Calculated properties

We ran ωB97M-V/SMD//B3LYP-D4 on HF-mediated Si–N bond breaking with H3O⁺ participation in the SiF3-NHSi(NH2)3 cluster model of SiN_x in aqueous media (associative reaction path, 1 M etchant as a preformed complex, 3 added explicit waters) (remark: this method missed its lab check; in ωB97M-V/SMD it lies below a neighboring minimum, so is no barrier from that side) and found that its free energy of the H-transfer transition state TS4 relative to the isolated reactants at 25 °C is -91.7 kJ mol⁻¹.

We ran ωB97M-V/SMD//B3LYP-D4 on HF2⁻-induced splitting of TaO(OH)2-OTaO(OH)2 (Ta2O5 model cluster) at its Ta–O bond under aqueous conditions (4 added explicit waters, c(etchant) = 1 mol/L, via initial addition of the new group to the metal) (remark: this method missed its lab check; includes the metal's uptake of water; the metal may hold too few waters; forms with a further bridge, which can be much lower, were left out) and found that its ΔG(isolated reactants → Ta–O cleavage TS4) at 25 °C is -101.3 kJ mol⁻¹ and its free energy of the product complex with respect to the isolated reactants at 25 °C is -133.0 kJ mol⁻¹.

We ran ωB97M-V/SMD//B3LYP-D4 on HF/H3PO4 attack on the Si–O bond of Si(NH2)2(OH)–OSiH3 (SiON cluster model) in water (associative reaction path, 1 M etchant as a preformed complex, 3 added explicit waters) (remark: this method missed its lab check; in ωB97M-V/SMD it lies below a neighboring minimum, so is no barrier from that side) and found that its free energy of the H-transfer transition state TS4 relative to the isolated reactants at 25 °C is -75.2 kJ mol⁻¹ and its relative Gibbs energy of TS5 (H transfer, 25 °C, separated reactants = 0) is -69.0 kJ mol⁻¹.

We ran PBE0-D3(BJ)/SMD//B3LYP-D4 on H3PO4-mediated Si–O bond scission in the SiO2 model cluster SiF3-OSi(OH)3 in water (explicit solvation by 4 further H2O, 1 mol dm⁻³ etchant, by an associative mechanism) (remark: this method missed its lab check; in ωB97M-V/SMD it lies below a neighboring minimum, so is no barrier from that side) and found that its free energy of the H-transfer transition state TS4 relative to the isolated reactants at 25 °C is 35.7 kJ mol⁻¹.

We ran ωB97M-V/C-PCM//B3LYP-D4 on the aqueous cleavage of the Si-O bond of SiF3-OAl(OH)2(H2O) (a cluster model of a silicate of Al) by water (helped by H3PO4) (3 further explicit waters, etchant at 1 mol/L, associative path) (remark: this method missed its lab check; includes the metal's uptake of water; the metal may hold too few waters; forms with a further bridge, which can be much lower, were left out) and found that its ΔG(isolated reactants → Si–O cleavage TS4) at 25 °C is 24.8 kJ mol⁻¹ and its free energy of the product complex with respect to the isolated reactants at 25 °C is -35.3 kJ mol⁻¹.

When In-O bond scission in In(OH)2(H2O)-OSi(OH)3 (In silicate cluster model) by H2O2 in water without O-O bond cleavage (3 added explicit waters, c(etchant) = 1 mol/L, via initial addition of the new group to the metal) is calculated with ωB97M-V/C-PCM//B3LYP-D4 (remark: this method missed its lab check; a structure keeps a stray imaginary mode; includes the metal's uptake of water; the metal may hold too few waters; forms with a further bridge, which can be much lower, were left out), the ΔG(isolated reactants → In–O cleavage TS4) at 25 °C is 2.1 kJ mol⁻¹.

When the Ge–O scission reaction between H3PO4 and a water-solvated germanium silicate cluster (GeF3-OSi(OH)3) (explicit solvation by 3 further H2O, 1 mol dm⁻³ etchant, by an associative mechanism) is calculated with ωB97M-V/C-PCM//B3LYP-D4 (remark: this method missed its lab check; in ωB97M-V/SMD it lies below a neighboring minimum, so is no barrier from that side), the free energy of the H-transfer transition state TS4 relative to the isolated reactants at 25 °C is -48.2 kJ mol⁻¹ and the relative Gibbs energy of TS5 (H transfer, 25 °C, separated reactants = 0) is -40.3 kJ mol⁻¹.

We ran ωB97M-V/SMD//B3LYP-D4 on the aqueous reaction of water with the SiO2 model cluster Si(OH)F2-OSiH3 that breaks the Si–O bond (microsolvated by 4 additional waters, in pure water, associative channel) (remark: this method missed its lab check; in ωB97M-V/SMD it lies below a neighboring minimum, so is no barrier from that side) and found that its ΔG(isolated reactants → Si–O cleavage TS4) at 25 °C is 39.0 kJ mol⁻¹.

When H3PO4-mediated Al–As bond scission in the AlAs model cluster Al(OH)2(H2O)-AsH2 in water (3 added explicit waters, c(etchant) = 1 mol/L, via initial addition of the new group to the metal) is calculated with ωB97M-V/SMD//B3LYP-D4 (remark: this method missed its lab check; in ωB97M-V/SMD it lies below a neighboring minimum, so is no barrier from that side; includes the metal's uptake of water; the metal may hold too few waters), the ΔG(isolated reactants → Al–As cleavage TS4) at 25 °C is -73.1 kJ mol⁻¹.

We ran ωB97M-V/C-PCM//B3LYP-D4 on NH3-assisted hydrolysis of the Si–N bond in the silicon nitride cluster model Si(NH2)F2-N(SiH3)2 in aqueous solution (explicit solvation by 3 further H2O, 1 mol dm⁻³ etchant, by an associative mechanism) (remark: this method missed its lab check) and found that its ΔG (separated reactants → TS4, Si–O bond forms, T = 25 °C) is 6.1 kJ mol⁻¹, its Gibbs free energy of the fourth intermediate (adduct) relative to the separated reactants at 25 °C is -17.7 kJ mol⁻¹, its G(fifth intermediate, adduct) − G(separated reactants) at 25 °C is -27.6 kJ mol⁻¹, its ΔG_TS6 relative to the separated reactants, H-transfer step, 25 °C is -1.7 kJ mol⁻¹, its Gibbs free energy of intermediate 6 (adduct) relative to the separated reactants at 25 °C is -14.2 kJ mol⁻¹ and its ΔG of the seventh saddle point relative to separated reactants, breaking of the Si-N bond, 25 °C is -5.3 kJ mol⁻¹.

We ran ωB97M-V/SMD//B3LYP-D4 on H2SO4-mediated Zr–O bond scission in the ZrO2 model cluster Zr(OH)3-OZr(OH)3 in water (pathway with the new ligand coordinating to the metal first, 3 additional explicit waters, preformed etchant complex at 1 mol/L) (remark: this method missed its lab check; includes the metal's uptake of water; the metal may hold too few waters; forms with a further bridge, which can be much lower, were left out) and found that its ΔG(isolated reactants → Zr–O cleavage TS4) at 25 °C is -110.5 kJ mol⁻¹.

When the Ge-O bond cleavage of cluster Ge(OH)3-OGe(OH)3 (modelling GeO2) by aqueous oxalic acid (explicit solvation by 3 further H2O, 1 mol dm⁻³ etchant, by an associative mechanism) is calculated with ωB97M-V/C-PCM//B3LYP-D4 (remark: this method missed its lab check), the free energy of the H-transfer transition state TS4 relative to the isolated reactants at 25 °C is 23.1 kJ mol⁻¹, the Gibbs free energy of the fourth intermediate (adduct) relative to the separated reactants at 25 °C is 11.5 kJ mol⁻¹, the TS5 Gibbs energy minus the sum of the isolated reactant Gibbs energies (2 H transfers, T = 25 °C) is 38.1 kJ mol⁻¹, the G(fifth intermediate, adduct) − G(separated reactants) at 25 °C is 32.4 kJ mol⁻¹ and the free energy of the product complex with respect to the isolated reactants at 25 °C is 19.4 kJ mol⁻¹.

We ran PBE0-D3(BJ)/SMD//B3LYP-D4 on water attack that cleaves the Ge–N bond of the oxidized germanium nitride surface model GeF3-NH2 in an aqueous medium (microsolvated by 3 additional waters, in pure water, associative channel) (remark: this method missed its lab check) and found that its ΔG (separated reactants → TS4, Ge–O bond forms, T = 25 °C) is -41.6 kJ mol⁻¹, its Gibbs free energy of the fourth intermediate (adduct) relative to the separated reactants at 25 °C is -74.1 kJ mol⁻¹, its relative Gibbs free energy of TS5 vs. separated reactants (Ge–N cleavage with H transfer, 25 °C) is 1.7 kJ mol⁻¹ and its free energy of the product complex with respect to the isolated reactants at 25 °C is -85.2 kJ mol⁻¹.

When OH⁻-induced splitting of SiF3-NHSi(CH3)3 (SiCN model cluster) at its Si–N bond under aqueous conditions (explicit solvation by 3 further H2O, 1 mol dm⁻³ etchant, by an associative mechanism) is calculated with r2SCAN-D4/SMD//B3LYP-D4 (remark: this method missed its lab check), the ΔG(isolated reactants → Si–N cleavage TS4) at 25 °C is -27.2 kJ mol⁻¹ and the free energy of the product complex with respect to the isolated reactants at 25 °C is -85.7 kJ mol⁻¹.

When the wet-etch scission of the Si-Si bond of the Si-rich SiN_x model cluster SiH(NH2)2-SiH3 by HF (explicit solvation by 3 further H2O, 1 mol dm⁻³ etchant, by an associative mechanism) is calculated with LC-ωPBE-D3(BJ)/SMD//B3LYP-D4 (remark: this method missed its lab check), the Gibbs energy of the fourth transition state relative to the separated reactants (Si-Si breaks, 25 °C) is -4.3 kJ/mol, the fourth-intermediate Gibbs energy measured from the separated reactants, with the bond broken and a new group on the center, 25 °C is -31.6 kJ mol⁻¹, the relative Gibbs energy of TS5 (H transfer, 25 °C, separated reactants = 0) is -31.0 kJ mol⁻¹ and the free energy of the product complex with respect to the isolated reactants at 25 °C is -170.7 kJ mol⁻¹.

We ran PBE0-D3(BJ)/SMD//B3LYP-D4 on Si-O scission by HF(aq) in SiF3-OZr(OH)3 (Zr silicate cluster) (explicit solvation by 3 further H2O, 1 mol dm⁻³ etchant, by an associative mechanism) (remark: this method missed its lab check; in ωB97M-V/SMD it lies below a neighboring minimum, so is no barrier from that side; includes the metal's uptake of water; the metal may hold too few waters; forms with a further bridge, which can be much lower, were left out) and found that its free energy of the H-transfer transition state TS4 relative to the isolated reactants at 25 °C is -33.1 kJ mol⁻¹.